DFT results

Co2Fe6N, (101) slab, thickness t ≈ 8 Å (ordered-cell indices), Cu substitution at the outermost Co sites
functional: PBEsol+DMFT
largest lasting moment of a d shell in the paramagnet: 2.264 μB
largest instantaneous moment of a d shell: 2.601 μB

TiYSi2O7 in C2, hydrogen-on-oxygen substitution (site 2 of 4), doped with 14.3% hydrogen
functional: PBEsol+DMFT
largest lasting moment of a d shell in the paramagnet: 1.890 μB
largest instantaneous moment of a d shell: 2.031 μB

Co5Fe in P-62m
functional: PBEsol+DMFT
largest lasting moment of a d shell in the paramagnet: 1.435 μB
largest instantaneous moment of a d shell: 2.237 μB
mass enhancement of the quasiparticles: 2.148

Cu3Au-type Pt3V, magnesium-on-platinum substitution, doped with 16.7% magnesium
functional: PBEsol+DMFT
largest lasting moment of a d shell in the paramagnet: 2.028 μB
largest instantaneous moment of a d shell: 2.580 μB

V3Ti5C2N2 (0 1 0) surface in Cm, t_film = 10.2 Å
functional: PBEsol+DMFT
largest lasting moment of a d shell in the paramagnet: 1.685 μB
largest instantaneous moment of a d shell: 2.441 μB

ZnPt2Rh in I4/mmm
functional: PBEsol+DMFT
largest lasting moment of a d shell in the paramagnet: 0.287 μB
largest instantaneous moment of a d shell: 1.221 μB
mass enhancement of the quasiparticles: 1.206

Ga4Rh in P-421c
functional: PBEsol+DMFT
largest lasting moment of a d shell in the paramagnet: 0.044 μB
largest instantaneous moment of a d shell: 1.177 μB
mass enhancement of the quasiparticles: 1.034

D019 GaFe3 (10-10) surface in P63/mmc, t_film = 4.4 Å
functional: PBEsol+DMFT
largest lasting moment of a d shell in the paramagnet: 1.921 μB
largest instantaneous moment of a d shell: 2.424 μB

AlNbC in P4/nmm, neutral missing aluminum atom, 48 atoms/cell
functional: PBEsol+DMFT
largest lasting moment of a d shell in the paramagnet: 0.110 μB
largest instantaneous moment of a d shell: 1.677 μB

GaCoV3Se8 in R3m, arsenic-on-selenium substitution (next to 1 Ga and 3 V), substituted fraction x = 1/16
functional: PBEsol+DMFT
largest lasting moment of a d shell in the paramagnet: 0.848 μB
largest instantaneous moment of a d shell: 1.961 μB

Sr3Ru2O7 in Ccce
functional: PBEsol+DMFT
largest lasting moment of a d shell in the paramagnet: 1.250 μB
largest instantaneous moment of a d shell: 1.867 μB

L12 Ru3Nb in Pm-3m
functional: PBEsol+DMFT
largest lasting moment of a d shell in the paramagnet: 0.162 μB
largest instantaneous moment of a d shell: 1.704 μB

V3SrO7 in Pmmn
functional: PBEsol+DMFT
largest lasting moment of a d shell in the paramagnet: 1.016 μB
largest instantaneous moment of a d shell: 1.604 μB

ScNi6P4 in P-6m2, neutral Ni-on-P antisite (9-fold site), 33-atom cell
functional: PBEsol+DMFT
largest lasting moment of a d shell in the paramagnet: 0.805 μB
largest instantaneous moment of a d shell: 1.024 μB

L21 GaMnCo2
functional: PBEsol+DMFT
largest lasting moment of a d shell in the paramagnet: 3.293 μB
largest instantaneous moment of a d shell: 3.505 μB

InMnCsCl6 in P312
functional: PBEsol+DMFT
largest lasting moment of a d shell in the paramagnet: 4.873 μB
largest instantaneous moment of a d shell: 4.886 μB

Rb3MnH5 in I4/mcm
functional: PBEsol+DMFT
remark: not the ground state
largest lasting moment of a d shell in the paramagnet: 4.718 μB
largest instantaneous moment of a d shell: 4.749 μB

RuSrP2O8 in C2/m, nitrogen-on-oxygen substitution (site 1 of 3), doped with 12.5% nitrogen
functional: PBEsol+DMFT
largest lasting moment of a d shell in the paramagnet: 0.757 μB
largest instantaneous moment of a d shell: 1.552 μB

Fe5CoPd2Ni2 in P4/mmm, Mn substituting for Fe (next to 4 Co, 4 Fe and 4 Ni), 20% Mn
functional: PBEsol+DMFT
largest lasting moment of a d shell in the paramagnet: 3.158 μB
largest instantaneous moment of a d shell: 3.406 μB

Ni5Pt3 in Cmmm
functional: PBEsol+DMFT
largest lasting moment of a d shell in the paramagnet: 0.348 μB
largest instantaneous moment of a d shell: 1.067 μB

NbScSi in P4/nmm, neutral missing scandium atom, 24 atoms/cell
functional: PBEsol+DMFT
largest lasting moment of a d shell in the paramagnet: 0.092 μB
largest instantaneous moment of a d shell: 1.722 μB

Ni10LaSr in Pmmm
functional: PBEsol+DMFT
largest lasting moment of a d shell in the paramagnet: 0.274 μB
largest instantaneous moment of a d shell: 1.027 μB

NaLuRuH6 in F-43m, neutral Lu vacancy, 36-atom cell
functional: PBEsol+DMFT
largest lasting moment of a d shell in the paramagnet: 0.627 μB
largest instantaneous moment of a d shell: 1.423 μB

AlFe2Zr in Immm
functional: PBEsol+DMFT
largest lasting moment of a d shell in the paramagnet: 0.473 μB
largest instantaneous moment of a d shell: 1.744 μB
mass enhancement of the quasiparticles: 1.581

Mg2C3 in Pnnm, Fe substituting for Mg, 1 in 16
functional: PBEsol+DMFT
largest lasting moment of a d shell in the paramagnet: 3.711 μB
largest instantaneous moment of a d shell: 3.771 μB

Pd3Co in P63/mmc
functional: PBEsol+DMFT
largest lasting moment of a d shell in the paramagnet: 1.874 μB
largest instantaneous moment of a d shell: 2.016 μB

V2Ta3Hf2C7 in R3m
functional: PBEsol+DMFT
largest lasting moment of a d shell in the paramagnet: 0.229 μB
largest instantaneous moment of a d shell: 1.780 μB

Fe7Ni in P4/mmm
functional: PBEsol+DMFT
largest lasting moment of a d shell in the paramagnet: 0.957 μB
largest instantaneous moment of a d shell: 2.030 μB

Cr2CoTe4 (0 0 1) surface in C2/m, t_film = 11.6 Å
functional: PBEsol+DMFT
largest lasting moment of a d shell in the paramagnet: 4.010 μB
largest instantaneous moment of a d shell: 4.144 μB

BiNiLaBaO6 in Cm, molybdenum-on-bismuth substitution, substituted fraction x = 1/4
functional: PBEsol+DMFT
largest lasting moment of a d shell in the paramagnet: 1.785 μB
largest instantaneous moment of a d shell: 1.857 μB

Rb2AgNiF6 in Fm-3m, (110) surface, 5.9 Å film
functional: PBEsol+DMFT
largest lasting moment of a d shell in the paramagnet: 1.804 μB
largest instantaneous moment of a d shell: 1.861 μB

ε-FeSi
functional: PBEsol+DMFT
largest lasting moment of a d shell in the paramagnet: 0.270 μB
largest instantaneous moment of a d shell: 1.603 μB